At the TPSS level, PdZr₃Hf₃Sb₂ (P-62m, no. 189) shows a theoretical E_gap of 0.00 eV.